Computed values

With hybrid DFT (HSE06), we obtain for KRuF6 [P312] a min. optical phonon freq. at Γ (imag. as negative) of 29.06 cm^-1.
With PET-OMat-S (machine-learned potential), we obtain for YCo2Si2 [#139] a min. optical phonon freq. at Γ (imag. as negative) of 172.7 cm^-1.
Calculations on ordered Cd0.25Zn0.75Te [#115] with DFT (r2SCAN) yield a min. optical phonon freq. at Γ (imag. as negative) of 38.01 cm^-1.
With HSE12, we obtain for Cu3Au-type TiIr3 (under 2 GPa pressure) a min. optical phonon freq. at Γ (imag. as negative) of 139.1 cm^-1.